Computed values

Sb2TeS2 (space group C2/m) by rev-vdW-DF2 => ΔH_f -0.21 eV/atom
Y5Ge6 (space group Cmmm) by r2SCAN+rVV10 => ΔH_f -0.90 eV/atom
ZnCoFe4O8 (space group R3m) by HSE06 => ΔH_f -1.70 eV/atom
V2O3(SeO4)2 (space group C2/c) by r2SCAN+rVV10 => ΔH_f -1.47 eV/atom
Ti3O4 (space group I4/mmm) by r²SCAN => ΔH_f -3.02 eV/atom
delta′-SrSiO3 (space group P21/c) by r²SCAN => ΔH_f -3.25 eV/atom [measured: SrSiO3 (C2/c): formation enthalpy = -1601 kJ/mol (298 K)]
gudmundite (FeSbS) by r²SCAN => ΔH_f -0.25 eV/atom
AlZr4N3 (space group P63/mmc) by r²SCAN => ΔH_f -1.58 eV/atom
stannite-type CuZn2GaSe4 by r²SCAN => ΔH_f -0.71 eV/atom
V5Mn4Os (space group P4/mmm) by r²SCAN => ΔH_f -0.25 eV/atom
Y3CuSnSe7 (space group P63) by r²SCAN => ΔH_f -1.49 eV/atom
ThCo2Ni3 (space group Cmmm) by r²SCAN => ΔH_f -0.24 eV/atom
Dy3Fe2Si3 (space group Cmcm) by r²SCAN => ΔH_f -0.65 eV/atom
Ag6Al5 (space group Cm) by r²SCAN => ΔH_f -0.01 eV/atom
Ni2O(SO4) (space group C2/m) by r2SCAN+U => ΔH_f -1.38 eV/atom
MnAs2O6 (space group P-31m) by r2SCAN+U => ΔH_f -1.64 eV/atom